{"formula": "CdZnNCl", "sg": "R3m", "xc": "PBEsol", "remark": "without LO-TO splitting", "highest-frequency Γ mode without LO–TO splitting [cm⁻¹]": 508}
{"formula": "Mo1 Si4 W1", "sg": "C2/m, No. 12", "xc": "PET-MAD-S 1.6 (machine-learned potential)", "remark": "without LO-TO splitting", "highest-frequency Γ mode without LO–TO splitting [cm⁻¹]": 442}
{"formula": "Mg4 O5 Zn1", "sg": "Immm, No. 71", "xc": "MACE-MPA-0 (machine-learned potential)", "remark": "without LO-TO splitting", "highest-frequency Γ mode without LO–TO splitting [cm⁻¹]": 564}
{"formula": "Al1 Co1 Cu1", "sg": "F-43m, No. 216", "xc": "PET-OMat-S (machine-learned potential)", "remark": "without LO-TO splitting", "highest-frequency Γ mode without LO–TO splitting [cm⁻¹]": 299}
{"formula": "Cd1 Hg1 S5 Zn3", "sg": "R3m, No. 160", "xc": "PET-OMat-S (machine-learned potential)", "remark": "without LO-TO splitting", "highest-frequency Γ mode without LO–TO splitting [cm⁻¹]": 324}
{"formula": "S6 Sn2 Ti1", "sg": "C2/m, No. 12", "xc": "PET-OMAD-S+D3(BJ) (machine-learned potential)", "remark": "without LO-TO splitting", "highest-frequency Γ mode without LO–TO splitting [cm⁻¹]": 355}
{"formula": "TaVC", "sg": "P3m1", "xc": "MACE-MPA-0 (machine-learned potential)", "remark": "without LO-TO splitting", "highest-frequency Γ mode without LO–TO splitting [cm⁻¹]": 537}
{"formula": "Ge2 Ir1 Ni1 Pd2", "sg": "P-4m2, No. 115", "xc": "PET-OMat-S (machine-learned potential)", "remark": "without LO-TO splitting", "highest-frequency Γ mode without LO–TO splitting [cm⁻¹]": 270}
{"formula": "SnZnTe2", "sg": "R3m", "xc": "PBE+D3(BJ)", "remark": "without LO-TO splitting", "highest-frequency Γ mode without LO–TO splitting [cm⁻¹]": 198}
{"formula": "Pb5 S4 Se1", "sg": "I4/mmm, No. 139", "xc": "LDA", "remark": "without LO-TO splitting", "highest-frequency Γ mode without LO–TO splitting [cm⁻¹]": 220}
{"formula": "Lu1 N2 Ti1", "sg": "P4/mmm, No. 123", "xc": "MACE-MPA-0 (machine-learned potential)", "remark": "without LO-TO splitting", "highest-frequency Γ mode without LO–TO splitting [cm⁻¹]": 563}
{"formula": "Cl6 Cs5 Rb1", "sg": "P-3m1, No. 164", "xc": "PBEsol", "remark": "without LO-TO splitting", "highest-frequency Γ mode without LO–TO splitting [cm⁻¹]": 151}
{"formula": "Hg3 Mg1 Te5 Zn1", "sg": "Imm2, No. 44", "xc": "PBEsol", "remark": "without LO-TO splitting", "highest-frequency Γ mode without LO–TO splitting [cm⁻¹]": 267}
{"formula": "Al1 Ga1 In3 P5", "sg": "R3m, No. 160", "xc": "SevenNet-0 (machine-learned potential)", "remark": "without LO-TO splitting", "highest-frequency Γ mode without LO–TO splitting [cm⁻¹]": 391}
{"formula": "Ca1 Mg1 O4", "sg": "P2_1/c, No. 14", "xc": "MACE-MPA-0 (machine-learned potential)", "remark": "without LO-TO splitting", "highest-frequency Γ mode without LO–TO splitting [cm⁻¹]": 811}
{"formula": "Br1 Cr1 Li1 P1", "sg": "P3m1, No. 156", "xc": "SevenNet-l3i5 (machine-learned potential)", "remark": "without LO-TO splitting", "highest-frequency Γ mode without LO–TO splitting [cm⁻¹]": 366}
{"formula": "NbCo2Al", "sg": "P4/mmm", "xc": "PBEsol", "remark": "without LO-TO splitting", "highest-frequency Γ mode without LO–TO splitting [cm⁻¹]": 350}
{"formula": "Al4 As1 P2 Sb1", "sg": "Cm, No. 8", "xc": "PET-OMAD-S+D3(BJ) (machine-learned potential)", "remark": "without LO-TO splitting", "highest-frequency Γ mode without LO–TO splitting [cm⁻¹]": 428}
{"formula": "Co5 Fe6 Ni1", "sg": "Cmmm, No. 65", "xc": "EAM (force field)", "remark": "without LO-TO splitting", "highest-frequency Γ mode without LO–TO splitting [cm⁻¹]": 312}
{"formula": "Mo1 N2 Ta1", "sg": "P-3m1, No. 164", "xc": "PBEsol", "remark": "without LO-TO splitting", "highest-frequency Γ mode without LO–TO splitting [cm⁻¹]": 606}
{"formula": "Al4 As3 F3", "sg": "Cm, No. 8", "xc": "PBE", "remark": "without LO-TO splitting", "highest-frequency Γ mode without LO–TO splitting [cm⁻¹]": 638}
{"formula": "Ge2 Ir1 Ni1", "sg": "Pmn2_1, No. 31", "xc": "PET-OMat-S (machine-learned potential)", "remark": "without LO-TO splitting", "highest-frequency Γ mode without LO–TO splitting [cm⁻¹]": 273}
{"formula": "Al1 Bi1 Ga1 Sb1", "sg": "R3m, No. 160", "xc": "MACE-MPA-0 (machine-learned potential)", "remark": "without LO-TO splitting", "highest-frequency Γ mode without LO–TO splitting [cm⁻¹]": 268}
{"formula": "Ag1 As2 Cu1 S2", "sg": "Pmn2_1, No. 31", "xc": "PET-OMat-S (machine-learned potential)", "remark": "without LO-TO splitting", "highest-frequency Γ mode without LO–TO splitting [cm⁻¹]": 371}
{"formula": "S4 Sn1 Zr1", "sg": "P2/m, No. 10", "xc": "PBE+D3(BJ)", "remark": "without LO-TO splitting", "highest-frequency Γ mode without LO–TO splitting [cm⁻¹]": 329}
{"formula": "Ga1 Mn1 Sn1", "sg": "P4/nmm, No. 129", "xc": "MACE-MPA-0 (machine-learned potential)", "remark": "without LO-TO splitting", "highest-frequency Γ mode without LO–TO splitting [cm⁻¹]": 177}
{"formula": "Al3 Cu2 Ni1", "sg": "P-3m1, No. 164", "xc": "PBEsol", "remark": "without LO-TO splitting", "highest-frequency Γ mode without LO–TO splitting [cm⁻¹]": 335}
{"formula": "CoAg", "sg": "P-6m2", "xc": "PET-OMat-S (machine-learned potential)", "remark": "without LO-TO splitting", "highest-frequency Γ mode without LO–TO splitting [cm⁻¹]": 212}
{"formula": "Hf1 S4 Sn1", "sg": "Pc, No. 7", "xc": "PBEsol", "remark": "without LO-TO splitting", "highest-frequency Γ mode without LO–TO splitting [cm⁻¹]": 358}
{"formula": "O6 Pb2 Ti1 Zr1", "sg": "Amm2, No. 38", "xc": "PBE", "remark": "without LO-TO splitting", "highest-frequency Γ mode without LO–TO splitting [cm⁻¹]": 784}
{"formula": "N4 Nb3 Ta1", "sg": "Imm2, No. 44", "xc": "PET-MAD-S 1.6 (machine-learned potential)", "remark": "without LO-TO splitting", "highest-frequency Γ mode without LO–TO splitting [cm⁻¹]": 774}
{"formula": "La4BiSb", "sg": "I4mm", "xc": "PBE", "remark": "without LO-TO splitting", "highest-frequency Γ mode without LO–TO splitting [cm⁻¹]": 124}